Simulation summary

Chromium at the gallium position (Cr_Ga) in 3C-GaP (charge 0, spin 3/2, about C3v symmetry, nucleus: P with 3 Ga at 2.35 Å and 1 Cr at 2.38 Å, 2.38 Å from the atom with the most spin) was studied in r2SCAN on HSE06 geometries (remark: the isotropic part lacks core polarization), where its isotropic ³¹P hyperfine coupling a equals -13.4 MHz and its axial ³¹P hyperfine coupling b (A∥ = a + 2b) equals 2.49 MHz.